Computed values

Compound, Space group, Functional, Shear modulus G [GPa], Young's modulus [GPa]
gadolinium aluminum garnet (Gd3Al5O12), -, r2SCAN meta-GGA, 109, 273
Ta4NiB, P4/nbm, r2SCAN meta-GGA, 126, 322
MnNiP2, Pmc21, r2SCAN meta-GGA, 98, 218
SrTi2Bi2O, P4/mmm, r2SCAN meta-GGA, 28, 74
CuSbTe, C2/m, r2SCAN+rVV10, 20, 53
pyrochlore Er2Sn2O7, -, r2SCAN meta-GGA, 106, 268
HgCdOSe, Pca21, r2SCAN meta-GGA, 14, 39
Ti16SiC8As7, P-6m2, r2SCAN meta-GGA, 90, 231
Cu6AuGe, P-6m2, r2SCAN+rVV10, 48, 131
Pb4SnTe5, R-3m, r2SCAN+rVV10, 28, 70
GdZnIn, P63/mmc, r2SCAN meta-GGA, 48, 117
TmRu3B2, P6/mmm, r2SCAN meta-GGA, 113, 293
BaSc2F8, C2, r2SCAN+rVV10, 25, 64
Zr4O, R-3, r2SCAN+rVV10, 61, 159
Fe6CoGe, I4/mmm, r2SCAN meta-GGA, 76, 200
Nb2BS MAX phase, -, r2SCAN+D4, 127, 314
Sc4Mg3Cu, P4/mmm, r2SCAN meta-GGA, 32, 81
Li3La2(BO3)3, P21/c, r2SCAN meta-GGA, 40, 106
TiGaSi, Cmcm, r2SCAN meta-GGA, 91, 219
CaIr2B2, Fddd, r2SCAN meta-GGA, 65, 174
Zr3Ta2C5, R-3m, DFT (PBEsol), 203, 490
zincblende BeS, F-43m, r2SCAN meta-GGA, 70, 169
Mg3ZnS4, Pm-3m, r2SCAN meta-GGA, 56, 138
TiTaO4, I41md, r2SCAN meta-GGA, 100, 261
Sr3MoN4, Pbca, r2SCAN meta-GGA, 32, 83
K2SrP4O12, I-4, r2SCAN meta-GGA, 24, 55
LaYSe3, Cmcm, r2SCAN meta-GGA, 28, 74
CsBa2Ta3O10, P4/mmm, r2SCAN meta-GGA, 53, 135
TiAl2Si, I4/mmm, r2SCAN meta-GGA, 93, 223
Y5Al2Sn, I4/mcm, r2SCAN+rVV10, 31, 79
YCl, R-3m, r2SCAN meta-GGA, 10, 25
Sr5Ge2Bi, I4/mcm, r2SCAN+rVV10, 26, 63